crystal; case; functional; remark; result
methylated amorphous SiO2 (a model of SiOCH), with 2.8 Si-CH3 and 1.4 OH per nm², carrying the product of O-H* + MoCp2H2 → O-MoH2(C5H5)* + CpH; reaction MoH2(C5H5)* + H2 → MoH3* + CpH, 1.45 nm² cell; rev-vdW-DF2//r²SCAN+rVV10; "not checked against measurements; one patch of a glass that a learned potential made; the slab may have a lower form"; overall reaction energy, separated reactants to separated products 3.21 eV
amorphous HfO2 with 6.7 OH per 100 Å² of surface; "reaction O-H* + HfCp(OMe)3 → O-Hf(C5H5)(OMe)2* + MeOH (HfCp(OMe)3 = (cyclopentadienyl)trimethoxohafnium) at a full inhibitor layer of acetic acid (bound by AcOH + OH* → C2H3O2* + H2O; 6.7 per nm²), less one molecule per cell,, supercell area of 1.19 nm²"; ωB97M-V//r²SCAN+rVV10; "not checked against measurements; a spectator ligand has slipped on or left its metal; one patch of a glass that a learned potential made; other bonds change too"; reaction energy from the separated reactants to the adsorbed products -1.02 eV
Ru(0001) (clean surface); "reaction Ru(tmm)(CO)3 → Ru(tmm)(CO)3* (between the inhibitors; Ru(tmm)(CO)3 = tricarbonyl(trimethylenemethane)ruthenium) at a full inhibitor layer of acetone (bound by acetone → C3H5O* + ½ H2; 4.4 per nm²), less one molecule per cell,, supercell area of 1.57 nm²"; rev-vdW-DF2//r²SCAN+rVV10; "not checked against measurements; the inhibitors move aside, over an unknown barrier"; reaction energy from the separated reactants to the adsorbed products -2.29 eV
clean TiN(100) surface; "reaction [C8H17S]* + MoO2Cl2 → Cl* + [C8H17S]MoO2Cl* at a full inhibitor layer of 1-octanethiol (bound by OctSH → C8H17S* + ½ H2; 5.6 per nm²), less one molecule per cell,, supercell area of 1.78 nm²"; rev-vdW-DF2//r²SCAN+rVV10; "not checked against measurements; other bonds change too; the reference layer relaxed to a lower form"; overall reaction energy, separated reactants to separated products 0.60 eV